Computed values

- Pd5Si2 (C2/c, monoclinic), external pressure of 4 GPa: GGA-PBEsol mean density of states in a window of roughly ±0.4 eV centred on EF 0.325 states/eV per atom
- TiTa2Si3C6 (P3m1, trigonal), (11-20)-plane biaxial strain: +1%: r²SCAN (remark: doubtful: the average over energy may be far from the value at the Fermi level itself, and can even change the other way) mean density of states in a window of roughly ±0.4 eV centred on EF 0.291 states/eV per atom
- HgMn4O5 (I4/m, tetragonal), spin polarization neglected: rSCAN mean density of states in a window of roughly ±0.4 eV centred on EF 1.250 states/eV per atom
- Co3Ni3GeSi5 (Pmm2), -1.5% biaxial strain in the (001) plane, other dimensions held: r²SCAN mean density of states in a window of roughly ±0.4 eV centred on EF 0.278 states/eV per atom, near-EF spin polarization -26.77 %, maximum site-projected spin moment 0.652 μ_B
- Mn13Fe3 (Amm2), -1.2% biaxial strain in the (100) plane: GGA-PBEsol (remark: doubtful) mean density of states in a window of roughly ±0.4 eV centred on EF 1.230 states/eV per atom, near-EF spin polarization -9.22 %, maximum site-projected spin moment 1.355 μ_B, strain energy per atom 3.122 meV per atom, mean in-plane normal stress in the tension-positive convention -4.029 GPa
- Mo2NbTa3 (I4/mmm, tetragonal), (001)-plane biaxial strain: +1%: LDA mean density of states in a window of roughly ±0.4 eV centred on EF 1.005 states/eV per atom
- Sn2AgCuPd4 (P4/nmm, tetragonal), external pressure of 16 GPa: GGA-PBEsol mean density of states in a window of roughly ±0.4 eV centred on EF 0.367 states/eV per atom
- RuCo3Ni2Si4 (P2/m, monoclinic): WC mean density of states in a window of roughly ±0.4 eV centred on EF 0.676 states/eV per atom
- GaPtRuMn (R3m, rhombohedral): HSE mean density of states in a window of roughly ±0.4 eV centred on EF 0.318 states/eV per atom, maximum site-projected spin moment 4.169 μ_B
- TiMnFe2Ir2Al2 (I-4): r²SCAN (remark: doubtful: the cells may be in different spin or electronic states, so their differences needn't come from the stated change) mean density of states in a window of roughly ±0.4 eV centred on EF 0.568 states/eV per atom, near-EF spin polarization -17.15 %
- ScTl3C3 (P63/mmc): HSE mean density of states in a window of roughly ±0.4 eV centred on EF 0.052 states/eV per atom
- MoAs (Cmcm): AM05 mean density of states in a window of roughly ±0.4 eV centred on EF 0.690 states/eV per atom
- Cr2OTeBr2 (Pmmn, orthorhombic), external pressure of 1 GPa: mBEEF mean density of states in a window of roughly ±0.4 eV centred on EF 0.324 states/eV per atom, near-EF spin polarization 78.96 %, maximum site-projected spin moment 3.486 μ_B
- Ag2CoY8 (C2/m, monoclinic), +1.5% strain along the [001] axis, no transverse cell relaxation: r²SCAN mean density of states in a window of roughly ±0.4 eV centred on EF 0.878 states/eV per atom, strain energy per atom 1.599 meV per atom, σ_uniaxial (tensile > 0) 1.272 GPa
- Re2W2S5Te3 (P3m1, trigonal), (0001)-plane biaxial strain: -2%: rev-vdW-DF2 mean density of states in a window of roughly ±0.4 eV centred on EF 0.322 states/eV per atom, strain energy per atom 11.46 meV per atom, mean in-plane normal stress in the tension-positive convention -4.828 GPa
- NbCo5 (Cmmm), no spin: PBEsol+SOC mean density of states in a window of roughly ±0.4 eV centred on EF 1.610 states/eV per atom, total energy with respect to the ferromagnetically initialised solution 38.90 meV per Co atom
- Pd8Ag3 (C2/m), on the lattice of Pd8Cu3: GGA-PBEsol mean density of states in a window of roughly ±0.4 eV centred on EF 1.137 states/eV per atom
- Ga4N2PAs (P3m1, trigonal), P3m1-ordered, unlike-pair fraction 30%: r²SCAN mean density of states in a window of roughly ±0.4 eV centred on EF 0.061 states/eV per atom, relative energy vs. the P3m1 ordering with 40% heteroatomic pairs -11.11 meV per atom
- Ti2W2S3Te5 (P3m1, trigonal): OFR2 mean density of states in a window of roughly ±0.4 eV centred on EF 0.403 states/eV per atom
- Cu4W3NbTi4 (P-1, triclinic), external pressure of 2.5 GPa: r²SCAN mean density of states in a window of roughly ±0.4 eV centred on EF 0.628 states/eV per atom
- MnFe8Ni3 (Pmmm): WC mean density of states in a window of roughly ±0.4 eV centred on EF 1.064 states/eV per atom, near-EF spin polarization -39.09 %, maximum site-projected spin moment 3.037 μ_B
- NiV5 (P6_3/mmc, hexagonal), +5.4% [1-100]/[0001] shear strain: GGA-PBEsol mean density of states in a window of roughly ±0.4 eV centred on EF 1.188 states/eV per atom, strain energy per atom 8.236 meV per atom, shear stress 3.863 GPa
- Pt5Pd3Fe (Imm2, orthorhombic), antiferromagnetic order between adjacent (110) planes: GGA-PBEsol mean density of states in a window of roughly ±0.4 eV centred on EF 1.102 states/eV per atom, maximum site-projected spin moment 3.324 μ_B, total energy with respect to the ferromagnetically initialised solution 93.24 meV per Fe atom
- Ga2Tl3Na3N6 (P-6, hexagonal): GGA-PBEsol mean density of states in a window of roughly ±0.4 eV centred on EF 0.555 states/eV per atom